With r2SCAN-D4/SMD//B3LYP-D4, we obtain for the aqueous cleavage of the Si-C bond of SiF3-CH2NH2 (a cluster model of a low-k film, as made or after a plasma) by HF (3 further explicit waters, etchant at 1 mol/L, associative path) (remark: this method missed its lab check) a Gibbs energy of the reactant complex relative to the separated reactants (25 °C) of -8.5 kJ/mol, a Gibbs energy of the first transition state relative to the separated reactants (Si-O forms and H transfer, 25 °C) of 10.8 kJ/mol, a Gibbs energy of the first intermediate relative to the separated reactants (adduct, 25 °C) of -57.7 kJ/mol, a Gibbs energy of the second transition state relative to the separated reactants (Si-F forms and 3 H transfers, 25 °C) of -20.3 kJ/mol, a Gibbs energy of the second intermediate relative to the separated reactants (adduct, 25 °C) of -59.0 kJ/mol and a Gibbs energy of the third transition state relative to the separated reactants (Si-C breaks and H transfer, 25 °C) of 33.6 kJ/mol.
With transition-state theory on r2SCAN+rVV10, we obtain for the etch step (*Ge)2SiCl2 + H(g) → (*Ge)SiHCl2 + *Ge• (H• breaking the Si-Ge back bond, from the Si side; once the site has reacted with 1 Cl2) on Si0.5Ge0.5(100)-(2×1), with one Cl on each dimer atom (at a site with one Si that starts bonded to Cl at 2.03, Cl at 2.09, Ge at 2.37 and Ge at 2.43 Å, whose 2.43 Å bond breaks, 1.22 nm² cell) (remark: this method missed its lab check on barriers; a lower path may exist; for an etchant aimed at that atom, though a free one may go elsewhere; includes the strain of a crowded layer; one random arrangement of the alloy; semilocal DFT tends to lower or remove radicals' barriers; the saddle may be that of another motion) a log10 of the rate of crossing the barrier in s⁻¹ (from the gas at 1 Torr, per free site, 25 °C) of 5.3, a log10 of the rate of crossing the barrier in s⁻¹ (from the gas at 1 Torr, per free site, 250 °C) of 5.2 and a log10 of the rate of crossing the barrier in s⁻¹ (from the gas at 1 Torr, per free site, 600 °C) of 5.2.
With r2SCAN+rVV10//rev-vdW-DF2, we obtain for the reaction H2* + Cl* → HCl* + H* on Si-terminated MnP-type RhSi(011) (axes b < a < c) precovered with 8.8 Cl per nm² (surface cell area 1.58 nm²) (remark: the same calculation in rev-vdW-DF2 missed its lab check on clean surfaces' barriers; it binds differently on the clean surface) an energy of the transition state less that on the clean surface, both relative to the gas of 0.50 eV.
Calculations on the Mg–N complex (MgB–NB) in h-boron nitride (at the measured lattice, charge +2, spin 1/2, about C1 symmetry, nucleus: N with 2 B at 1.39 to 1.42 Å and 1 Mg at 1.94 Å, 2.66 Å from the atom with the most spin) with hybrid DFT (HSE06) yield a principal ¹⁴N hyperfine value (smallest in size) of 22.3 MHz, a principal ¹⁴N hyperfine value (middle in size) of 23.3 MHz, a principal ¹⁴N hyperfine value (largest in size) of 48.4 MHz and a core-polarization part of the isotropic ¹⁴N hyperfine coupling of -8.28 MHz.
Calculations on [BaF(H2O)7]+ in water (distorted dodecahedral, singlet) with ωB97M-V/SMD//B3LYP-D4 with no outer waters yield an intrinsic atomic orbital charge on the F ligand of -0.97 e and a mean intrinsic atomic orbital charge per water ligand of 0.02 e.
Calculations on interstitial Fe in WO3 [P21/c] with DD-RSH-CAM yield a distance from the Fe atom to its nearest neighbour, O (charge +6) of 2.00 Å, a distance from the Fe atom to its nearest neighbour, O (charge +3) of 2.04 Å, a distance from the Fe atom to its nearest neighbour, O (charge +2) of 2.06 Å and a distance from the Fe atom to its nearest neighbour, O (charge +1) of 2.08 Å.
Calculations on Cl_O in amorphous In-Zn oxide (In:Zn = 1:3) (site: O, original coordination: 4 Zn (1.92, 1.96, 1.99, 2.02 Å)) with HISS (remark: a learned potential made the glass; not checked against measurements; one site in one model) yield a Fermi level, counted upwards from the conduction band minimum, at which the ion takes two electrons and parts into a neutral O vacancy and a distant ion (charge +1) of 1.14 eV.
With rev-vdW-DF2, we obtain for an ordered monolayer of the phosphonic acid C6H6F9O3P (R-PO(OH)2 → RPO3H* + ½ H2, R = 1H,1H,2H,2H-perfluorohexyl) on bare Au(111) (2.29 molecules per nm², 1 per cell) (remark: this kind of calculation missed its lab check; without the herringbone reconstruction) a monolayer thickness (from the uncoated surface's top atom to the molecules', not counting H) of 7.8 Å.